Simulation summary

Crystal & Space group & Case & Theory & Remark & Result \\
\hline
Rb$_5$KAsBi & No. 156 & - & PBEsol & - & mean density of states in a window of roughly ±0.4 eV centred on E$_F$ 0.782 states/eV per atom; excess enthalpy over a mechanical mixture of P$\bar{6}$m2 K$_6$AsBi and P$\bar{6}$m2 Rb$_6$AsBi 6.118 meV/atom \\
PdScGe & No. 157 & Si$_{\mathrm{Ge}}$ (next to 6 Pd and 3 Sc), site fraction 1/9 & PBEsol & - & mean density of states in a window of roughly ±0.4 eV centred on E$_F$ 0.550 states/eV per atom \\
Ti$_6$CN$_5$ & No. 164 & - & r2SCAN & - & mean density of states in a window of roughly ±0.4 eV centred on E$_F$ 0.373 states/eV per atom \\
Pd$_5$Co & No. 155 & Ru$_{\mathrm{Co}}$, site fraction 1/4 & HSE06 & - & mean density of states in a window of roughly ±0.4 eV centred on E$_F$ 0.571 states/eV per atom; spin polarization around the Fermi energy -48.17 %; net μ$_{spin}$ per cell 15.76 μB; maximum local spin moment 2.755 μB \\
MgYScAl & F-43m & Hf substituting for Y, 1 in 8 & HSE12s & - & mean density of states in a window of roughly ±0.4 eV centred on E$_F$ 0.515 states/eV per atom \\
VIr2 & I41/amd & - & vdW-DF2 & - & mean density of states in a window of roughly ±0.4 eV centred on E$_F$ 0.878 states/eV per atom; maximum local spin moment 0.001 μB \\
Al$_3$CuMg$_3$Ge$_2$ & No. 157 & Bi$_{\mathrm{Ge}}$, site fraction 1/6 & HISS & - & mean density of states in a window of roughly ±0.4 eV centred on E$_F$ 0.220 states/eV per atom \\
Cu$_3$SrSi$_2$ & No. 194 & Al$_{\mathrm{Si}}$, site fraction 1/12 & PBEsol & - & mean density of states in a window of roughly ±0.4 eV centred on E$_F$ 0.361 states/eV per atom \\
AlZnFe$_2$ & No. 123 & Si$_{\mathrm{Al}}$, site fraction 1/8 & PBEsol & - & mean density of states in a window of roughly ±0.4 eV centred on E$_F$ 0.771 states/eV per atom; spin polarization around the Fermi energy -58.27 %; net μ$_{spin}$ per cell 31.35 μB; maximum local spin moment 2.048 μB \\
Zn$_3$Au$_4$Ni & No. 123 & neutral V$_{\mathrm{Au}}$ (next to 6 Au and 8 Zn), 32 atoms/cell & WC & - & mean density of states in a window of roughly ±0.4 eV centred on E$_F$ 0.469 states/eV per atom \\
2H-tantalum diselenide & - & Pt$_{\mathrm{Ta}}$, site fraction 1/8 & rVV10 & doubtful: the cell may not be fully relaxed & mean density of states in a window of roughly ±0.4 eV centred on E$_F$ 0.485 states/eV per atom \\
Sc$_4$GeTe$_4$ & No. 12 & Bi$_{\mathrm{Te}}$ (4-fold site), site fraction 1/24 & SG4 & - & mean density of states in a window of roughly ±0.4 eV centred on E$_F$ 0.235 states/eV per atom \\